Computed values

We ran HSE06 on Ge replacing In neighboring Mg replacing In in bixbyite In₂O₃ [Ia3̄, cubic] and found that its binding energy (positive if they attract) (Ge_In(+1) + Mg_In(0) → Ge_In–Mg_In(+1)) is 0.19 eV and its binding energy (positive if they attract) (Ge_In(+1) + Mg_In(-1) → Ge_In–Mg_In(0)) is 0.40 eV.